Calculated properties

crystal  symmetry  system  theory  remark  result
α-cristobalite SiO2(101) with 4.9 single silanols per nm²  -  band of the Si-O stretch of OH bonded to Si (mixed with the motion of the slab's own bonds; 5 modes per cell) at the reacting site after the step O-HfCl3* + Me2NNH2 → O-HfCl2(NHNMe2)* + HCl (earlier: HfCl4 binds at O-H and loses Cl as HCl), 1.6 nm² cell  rev-vdW-DF2  such values missed their lab check in r2SCAN+rVV10; the product may have lower forms  intensity-weighted mean harmonic frequency 937 cm-1
Ge  -  (P_Ge + In_Ge) complex, at the measured lattice, charge 0, C3v symmetry, local vibrational mode: the highest of 2, 2-fold degenerate  HSE06 hybrid DFT  -  ω_harm (64-site cell, 1 k-point) 358 cm-1
clean Mo(110)  -  band of the bend of OH bonded to three Mo (the lower in wavenumber of 2 such; one mode per cell) at the reacting site before the step OH* → O* + H* (earlier: OH is adsorbed alone), 1.1 nm² cell  rev-vdW-DF2  such values missed their lab check in r2SCAN+rVV10  harmonic vibrational frequency 545 cm-1
cubic Y₂O₃  -  (Hᵢ + Zr_Y) complex, charge -1, C1 symmetry, local vibrational mode: the 2nd highest of 3  HSE06 at r²SCAN's lattice  -  harmonic frequency 1112 cm-1
amorphous Si₃N₄ with surface NH₂ (4.3 nm⁻²) and NH (4.3 nm⁻²)  -  band of the antisymmetric N-H stretch of NH2 bonded to Si (the lower in wavenumber of 2 such; one mode per cell) at the reacting site before the step N-H* + HfCl4 → N-HfCl3* + HCl, 1.2 nm² cell  DFT (PBEsol)  such values missed their lab check in r2SCAN+rVV10; one small patch, and a learned potential made the glass  harmonic vibrational frequency 3478 cm-1
2H-MoS2  P63/mmc  N on S's site next to Se on S's site, 2H polytype, at the measured lattice, charge 0, C1 symmetry, local vibrational mode: the 3rd highest of 4  RPBE  -  harmonic frequency 543 cm-1
hydroxylated monoclinic ZrO2(-111), with 4.5 bridging OH per nm²  -  band of the antisymmetric Hf-O stretch of O bonded to Hf and Zr (mixed with the Zr-O stretch of O bonded to Hf and Zr; antisymmetric Zr-O stretch of O bonded to Hf and three Zr; 2 modes per cell) at the reacting site after the step O-H* + O-HfCl3* → (O)2HfCl2* + HCl (earlier: HfCl4 binds at O-H and loses Cl as HCl), 1.3 nm² cell  r²SCAN+rVV10  such values missed their lab check in r2SCAN+rVV10; the product may have lower forms; less sure, as it couples to atoms that were held  intensity-weighted mean harmonic frequency 554 cm-1; harmonic frequency ω of the deuterated analog (D for H) 553 cm-1
bare Ru(0001)  -  band of the symmetric N-C stretch of CH3 bonded to N (5 modes per cell) at the reacting site after the step Ta(NMe2)5 → Ta(NMe2)4* + NMe2*, 1.0 nm² cell  DFT (PBEsol)  such values missed their lab check in r2SCAN+rVV10; another conformer than in r2SCAN+rVV10; the product may have lower forms  intensity-weighted mean harmonic frequency 965 cm-1
Cu2O  Pn-3m  Zn on Cu's site next to interstitial H, charge 0, C1 but nearly Cs symmetry, local vibrational mode: the 2nd highest of 3  PBEsol at r²SCAN's lattice  the structure may be metastable in r2SCAN  harmonic frequency 780 cm-1
clean Ir(111)  -  band of the scissor of SiH2 bonded to three Ir (one mode per cell) at the reacting site before the step SiH3* → SiH2* + H* (earlier: SiH4 dissociates at its bond to H), 1.0 nm² cell  rev-vdW-DF2  such values missed their lab check in r2SCAN+rVV10; one H had left the Si atom beforehand, which the equation doesn't show  harmonic vibrational frequency 922 cm-1
monoclinic HfO₂  -  (Hᵢ + La_Hf) complex, charge -2, C1 symmetry, local vibrational mode: the highest of 3  RPBE at r²SCAN's lattice  -  ω_harm (96-site cell, 1 k-point) 1336 cm-1
zinc-blende SiGe  F4̄3m, #216  (Oᵢ + Oᵢ) complex, an ordered alloy, charge 0, Cs symmetry, local vibrational mode: the 5th highest of 7, mostly of atoms other than the defect's O and O  r2SCAN meta-GGA  -  harmonic frequency 459 cm-1; harmonic wavenumber ν̃ of the doubly ¹⁸O-labelled defect (both ¹⁶O replaced) 458 cm-1; harmonic frequency with one ²⁸Si atom 1.61 Å from the defect's O replaced by ³⁰Si 447 cm-1
bare Si(100), with buckled dimers (p(2×2))  -  band of the antisymmetric Hf-Cl stretch of Cl bonded to Hf (mixed with the motion of the slab's own bonds; one mode per cell) at the reacting site after the step HfCl3* → HfCl2* + Cl* (earlier: HfCl4 dissociates at its bond to Cl), 1.2 nm² cell  r²SCAN+rVV10  the product may have lower forms; less sure, as it couples to atoms that were held  harmonic vibrational frequency 396 cm-1
MgO  -  (Hᵢ + Al_Mg) complex, charge 0, Cs symmetry, local vibrational mode: the 3rd highest of 4  r2SCAN meta-GGA  -  harmonic frequency 1499 cm-1; ω_harm (78-site cell, 1 k-point) 1523 cm-1; harmonic frequency with the defect's H replaced by D 1089 cm-1; harmonic wavenumber after ¹⁶O → ¹⁸O isotopic substitution of one oxygen atom 1.79 Å from the defect's aluminum 1497 cm-1
4H-SiC  P63mc  Cl on C's site next to P on Si's site, 4H polytype, charge +1, Cs symmetry, local vibrational mode: the 2nd highest of 3, mostly of atoms other than the defect's P, in a phonon gap  HSE06 at r²SCAN's lattice  its lab check passed, but had no case like this  harmonic frequency 682 cm-1
CuAu-I ordered GaInAs₂  -  (S_As + Be_Ga) complex, In and Ga in alternate (001) planes (the real alloy is mostly random), charge 0, Cs symmetry, local vibrational mode: the highest of 3  r2SCAN meta-GGA  -  harmonic frequency 437 cm-1; ω_harm (64-site cell, 1 k-point) 424 cm-1
C  Fd-3m  Ge on C's site next to interstitial H, charge +1, C1 symmetry, local vibrational mode: the 2nd highest of 2  PBEsol at r²SCAN's lattice  -  ω_harm (96-site cell, 1 k-point) 1835 cm-1
wurtzite GaN  P63mc  Mg on Ga's site next to Mn on Ga's site, charge -1, Cs symmetry, local vibrational mode: the highest of 4, mainly a stretch of N-Mg, in a phonon gap  HSE06 at r²SCAN's lattice  its lab check passed, but had no case like this  harmonic frequency 497 cm-1
OH-terminated α-Al₂O₃(0001) with 15.3 bridging OH nm⁻²  -  band of the O-H stretch of hydrogen-bonded OH bonded to two Al (the 4th highest in wavenumber of 4 such; one mode per cell) at the reacting site after the step O-H* + (O)2HfCl2* → (O)3HfCl* + HCl (earlier: HfCl4 binds at O-H and loses Cl as HCl, then the grafted group loses Cl as HCl to another O-H), 1.4 nm² cell  DFT (PBEsol)  such values missed their lab check in r2SCAN+rVV10; the product may have lower forms  harmonic vibrational frequency 3443 cm-1
rutile GeO₂  P4₂/mnm, #136  (Hᵢ + As_Ge) complex, charge 0, C1 symmetry, local vibrational mode: the highest of 2, mainly a stretch of O-H  PBEsol at r²SCAN's lattice  -  harmonic frequency 3102 cm-1
clean W(110)  -  band of the antisymmetric C-H stretch of CH2 bonded to C and Ru (2 modes per cell) at the reacting site after the step Ru(dmbd)(CO)3 → Ru(dmbd)(CO)2* + CO* (dmbd = 2,3-dimethylbutadiene), 1.1 nm² cell  r²SCAN+rVV10  such values missed their lab check in r2SCAN+rVV10; the product may have lower forms  intensity-weighted mean harmonic frequency 3204 cm-1; 0→1 transition wavenumber (Morse oscillator estimate) 3078 cm-1; harmonic frequency ω of the deuterated analog (D for H) 2384 cm-1
tetragonal TiSrO₃  I4/mcm, #140  (Hᵢ + Mg_Ti) complex, charge -1, Cs symmetry, local vibrational mode: the highest of 3, mainly a stretch of O-H  RPBE at r²SCAN's lattice  the perfect host has unstable modes in r2SCAN; rough, as the stretch pulls hard on its neighbours  harmonic frequency 3404 cm-1
GaAs  -  (Si_Ga + O_As) complex, charge 0, Cs symmetry, local vibrational mode: the 2nd highest of 4, an asymmetric As-Si-As stretch  PBEsol at r²SCAN's lattice  -  ω_harm (64-site cell, 1 k-point) 399 cm-1
ZnTe  -  (Al_Zn + Al_Zn) complex, charge 0, Cs symmetry, local vibrational mode: the 4th highest of 5  r2SCAN meta-GGA  -  harmonic frequency 267 cm-1
bare hexagonal La2O3(0001)  -  band of the symmetric C-H stretch of CH3 bonded to N (one mode per cell) at the reacting site after the step SiMe3(NMe2) → SiMe3* + NMe2*, 1.2 nm² cell  r²SCAN+rVV10  such values missed their lab check in r2SCAN+rVV10; the product may have lower forms  harmonic vibrational frequency 2907 cm-1; 0→1 transition wavenumber (Morse oscillator estimate) 2773 cm-1; harmonic frequency ω of the deuterated analog (D for H) 2093 cm-1
clean Rh(111)  -  band of the C-H stretch of CH3 bonded to two Rh (the lower in wavenumber of 2 such; one mode per cell) at the reacting site after the step AlMe3 → AlMe2* + Me*, 1.0 nm² cell  rev-vdW-DF2  such values missed their lab check in r2SCAN+rVV10; the product may have lower forms  harmonic vibrational frequency 2279 cm-1